When Cd4ZnMg3S8 (Pm, No. 6) is calculated with PBE, the theoretical band gap is 1.9 eV.